DFT results

- Zn₂Mg₂S₃Te (Cm, no. 8), (010) slab, 6.0 Å thick: HSE12 ionization energy 6.5 eV
- EuFCl (P4/nmm, no. 129), (100) slab, 4.0 Å thick: DFT-PBEsol ionization energy 3.0 eV
- BeCd3S2Te2 (R3m), (11-20) surface, 4.2 Å film: DFT-PBEsol ionization energy 5.8 eV
- AsP, Ge_As center in a sheet, 12.5% Ge doping: SOGGA ionization energy 5.2 eV
- Bi₂ZnF₈ (C2/m, no. 12), (010) slab, 7.3 Å thick: DFT-HSE06 ionization energy 8.6 eV
- AlIn₂As₂Sb (I4̄m2, no. 119), (100) slab, 6.5 Å thick: DFT-HSE06 ionization energy 5.0 eV
- VN (vanadium nitride) (I4₁md, no. 109), (110) slab, 4.7 Å thick: DFT-r2SCAN ionization energy 3.3 eV
- Ga₃InP₃As (R3m, no. 160), (112̄0) slab, 9.9 Å thick: DFT-r2SCAN ionization energy 5.4 eV